Calculated properties

crystal; symmetry; case; method; density of states within about 0.2 eV of the Fermi energy [states/eV per atom]
ZnCuAs; P6₃mc; biaxially strained by -4.5% in the (112̄0) plane; SCAN+rVV10; 0.075